Simulation summary

crystal & symmetry & method & remark & total energy with respect to the WC structure type [meV atom⁻¹] \\
\hline
MoP & F-43m & TPSS & doubtful: it includes the strain energy of another functional's geometry & 1002 \\
WP & Fm-3m & TPSS & doubtful: it includes the strain energy of another functional's geometry & 823.0 \\